Ba2TiSnS6 (No. 225)
functional: r2SCAN
density: 4.402 g/cm^3
average nearest-neighbor distance ⟨dNN⟩: 2.638 angstrom
lattice parameter along the a axis: 9.851 angstrom
mean S-site bond distance (CN = 2): 2.463 angstrom

ScTiPd4Al2 (P4/mmm)
functional: r2SCAN
density: 7.688 g/cm^3
average nearest-neighbor distance ⟨dNN⟩: 2.696 angstrom
lattice parameter along the a axis: 4.431 angstrom
unit-cell parameter c: 6.297 angstrom
mean Pd-site bond distance (CN = 14): 2.899 angstrom

CsNaK2I4 (P2/m)
functional: HSE06
density: 3.301 g/cm^3
average nearest-neighbor distance ⟨dNN⟩: 3.515 angstrom
lattice parameter along the a axis: 8.767 angstrom
unit-cell edge length b: 5.082 angstrom
unit-cell parameter c: 8.872 angstrom
conventional-cell β: 109.3 degrees

Ti4WCu3 (No. 123)
functional: r2SCAN
density: 7.928 g/cm^3
average nearest-neighbor distance ⟨dNN⟩: 2.674 angstrom
lattice parameter along the a axis: 3.130 angstrom
unit-cell parameter c: 12.10 angstrom
mean Cu-site bond distance (CN = 14): 2.856 angstrom

Ca2FeO3 (No. 71)
functional: HSE06
remark: not the ground state
density: 4.086 g/cm^3
average nearest-neighbor distance ⟨dNN⟩: 2.246 angstrom
lattice parameter along the a axis: 5.735 angstrom
unit-cell edge length b: 9.713 angstrom
unit-cell parameter c: 5.735 angstrom
conventional-cell β: 110.6 degrees

IrCuGa4 (P4/mmm)
functional: r2SCAN
density: 8.986 g/cm^3
average nearest-neighbor distance ⟨dNN⟩: 2.512 angstrom
lattice parameter along the a axis: 4.137 angstrom
unit-cell parameter c: 5.772 angstrom
mean Ga-site bond distance (CN = 4): 2.522 angstrom

SrCu2GeS2Se2 (No. 5)
functional: r2SCAN
density: 4.674 g/cm^3
average nearest-neighbor distance ⟨dNN⟩: 2.372 angstrom
lattice parameter along the a axis: 10.53 angstrom
unit-cell edge length b: 6.299 angstrom
unit-cell parameter c: 7.381 angstrom
conventional-cell β: 132.3 degrees

BiSbTe5 (No. 8)
functional: rVV10
density: 6.163 g/cm^3
average nearest-neighbor distance ⟨dNN⟩: 3.018 angstrom
lattice parameter along the a axis: 15.03 angstrom
unit-cell edge length b: 4.321 angstrom
unit-cell parameter c: 9.063 angstrom
conventional-cell β: 117.5 degrees

Cu2AlGaSTe3 (No. 1)
functional: r2SCAN
density: 5.327 g/cm^3
average nearest-neighbor distance ⟨dNN⟩: 2.413 angstrom
lattice parameter along the a axis: 5.855 angstrom
unit-cell edge length b: 5.859 angstrom
unit-cell parameter c: 7.095 angstrom
average distance from Al to its 4 nearest neighbors: 2.548 angstrom

BeGePAs (I212121)
functional: r2SCAN
density: 4.184 g/cm^3
average nearest-neighbor distance ⟨dNN⟩: 2.242 angstrom
lattice parameter along the a axis: 5.284 angstrom
unit-cell edge length b: 5.299 angstrom
unit-cell parameter c: 10.63 angstrom
mean Ge-site bond distance (CN = 4): 2.380 angstrom

HgZn2Se3 (No. 44)
functional: r2SCAN
density: 6.354 g/cm^3
average nearest-neighbor distance ⟨dNN⟩: 2.486 angstrom
lattice parameter along the a axis: 4.101 angstrom
unit-cell edge length b: 12.35 angstrom
unit-cell parameter c: 5.863 angstrom
mean Se-site bond distance (CN = 4): 2.528 angstrom

Nb3Co (No. 223)
functional: r2SCAN
density: 8.679 g/cm^3
average nearest-neighbor distance ⟨dNN⟩: 2.602 angstrom
lattice parameter along the a axis: 5.055 angstrom
mean Co-site bond distance (CN = 12): 2.826 angstrom

NaPCO (No. 148)
functional: r2SCAN
density: 2.136 g/cm^3
average nearest-neighbor distance ⟨dNN⟩: 1.779 angstrom
lattice parameter along the a axis: 14.72 angstrom
unit-cell parameter c: 6.113 angstrom
mean P-site bond distance (CN = 2): 1.657 angstrom

SnGe5SiC (No. 6)
functional: PBEsol
density: 5.282 g/cm^3
average nearest-neighbor distance ⟨dNN⟩: 2.221 angstrom
lattice parameter along the a axis: 6.690 angstrom
unit-cell edge length b: 3.876 angstrom
unit-cell parameter c: 6.728 angstrom
conventional-cell β: 109.9 degrees

Mo8CuAg (No. 2)
functional: r2SCAN
density: 10.06 g/cm^3
average nearest-neighbor distance ⟨dNN⟩: 2.653 angstrom
lattice parameter along the a axis: 5.174 angstrom
unit-cell edge length b: 5.177 angstrom
unit-cell parameter c: 6.395 angstrom
average distance from Ag to its 14 nearest neighbors: 2.924 angstrom

Mg5ZnS2Te4 (No. 156)
functional: r2SCAN
density: 3.632 g/cm^3
average nearest-neighbor distance ⟨dNN⟩: 2.587 angstrom
lattice parameter along the a axis: 4.333 angstrom
unit-cell parameter c: 21.41 angstrom
mean Mg-site bond distance (CN = 4): 2.684 angstrom